Computed values

Ti$_4$MnPt$_5$ (space group Pmmm) | r2SCAN meta-GGA | DOS(E$_F$): 0.59 per eV per atom
Y$_2$RuIrIn (space group Imm2), 99Ru Mössbauer spectroscopy | r2SCAN meta-GGA | Ru isomer shift relative to Ru metal: 0.00 mm/s | electric quadrupole interaction parameter eQV_zz for ruthenium: -0.38 mm/s | V$_{zz}$(Ru): -4.97 ×10²¹ V/m² | (V$_{xx}$ − V$_{yy}$)/V$_{zz}$ at the Ru site: 0.23
YTiB4 (space group #191) | r2SCAN meta-GGA | interband ε$_2$ at 3 eV: 12 | interband ε$_2$ at 5 eV: 9.6
CrMnZn$_2$ (space group Pm) | r2SCAN meta-GGA | magnetization M: 0.00 μB/atom